When the (3 1 -1) Zr₄Zn₂O surface (C2/m, No. 12) is calculated with r²SCAN, the Ead of H using r²SCAN is -1.29 eV.